compound, case, method, remark, result
amorphous gallium zinc oxide with an atomic Ga:Zn ratio of 2:1, "Ga atom (neighbours O at 1.83, 1.84 and 1.89 Å; H at 1.55 Å; nearest metal Ga at 2.88 Å; 1.55 Å from the defect) at interstitial H (charge -1; as H on metal; nearest metals Ga at 1.5 Å, Ga at 2.5 Å, Ga at 2.8 Å, Ga at 3.0 Å and Ga at 3.1 Å)", HSE06 ΔSCF on r²SCAN geometries, "not checked against measurements; a learned potential made the glass; usually not the lowest form at this charge; without the cell's charged background, about 0.2 eV higher per unit of positive charge", gallium 2p core-level binding energy minus its mean value in the film without defects -0.56 eV
baddeleyite-type HfO2, "Sn–Sc complex (Sn_Hf–Sc_Hf), charge 0, spin 1/2, about C1 symmetry, nucleus: O with 3 Hf at 2.03 to 2.16 Å, 2.78 Å from the atom with the most spin", HSE06, -, ¹⁷O HFC principal value A_ii (lowest in magnitude) 0.40 MHz; intermediate-magnitude principal value of the ¹⁷O hyperfine tensor 0.79 MHz; oxygen-17 hyperfine interaction tensor eigenvalue farthest from zero -24.7 MHz; core-polarisation term of the isotropic ¹⁷O HFCC 7.05 MHz